## LiIrTe2 (P-3m1), +2.25% shear strain between [11-20] and [1-100]
DFT-LDA results
remark: without LO-TO splitting
highest-frequency Γ mode without LO–TO splitting: 338 cm-1

## NaMnSb (#129), -0.5% strain applied along the [100] axis
DFT-LDA results
net magnetization: 0.00 μ_B/atom